Computed values

| Crystal | Symmetry | Functional | Remark | Formation energy [eV/atom] |
|---|---|---|---|---|
| BaTa2O6 | P4/mmm, no. 123 | WC | doubtful: it includes the strain energy of another functional's geometry | -3.01 |